Fe₅CoNi (#160) by MEAM (force field) → elastic constant C44 45.14 GPa, Poisson's ratio (Hill average) 0.363, longitudinal speed of sound in a polycrystal 5.615 km/s, transverse speed of sound in a polycrystal 2.601 km/s, elastic Debye temperature 385.7 K
HfS₂ (#187) by HSE06+D3(BJ) → calculated smallest direct gap 1.755 eV, median energy of the optical transitions 6.323 eV
BaZrPI (#160) by MACE-MPA-0 (machine-learned potential) → shear modulus (Hill average) 18.48 GPa, Young's modulus (Hill average) 46.97 GPa, elastic constant C11 56.11 GPa, elastic constant C12 16.58 GPa, elastic constant C13 25.41 GPa, elastic constant C33 63.16 GPa
V₄Re₅ (#139) by PET-OMat-S (machine-learned potential) → elastic constant C44 135.2 GPa, Poisson's ratio (Hill average) 0.292, longitudinal speed of sound in a polycrystal 5.540 km/s, transverse speed of sound in a polycrystal 3.005 km/s, elastic Debye temperature 412.1 K
ZrSiC₂ (#25) by MS2 → calculated band gap 0.00 eV
Ta2WFe (P4/mmm), spins ferromagnetic by HISS → net magnetic moment 0.23 μB per atom
AuGa (#11) by optPBE-vdW (remark: doubtful: it relaxed to a cell whose proportions differ from the given one's by over 8%) → density of states within about 0.2 eV of the Fermi level 0.303 states/eV per atom, mean Fermi velocity 9.870 10⁵ m/s
Ti2PSb (P63/mmc), +1% uniaxial strain along [11-20] by LDA+SOC → density of states within about 0.2 eV of the Fermi level 0.341 states/eV per atom, energy relative to the unstrained cell 0.853 meV/atom, uniaxial stress, positive in tension 1.543 GPa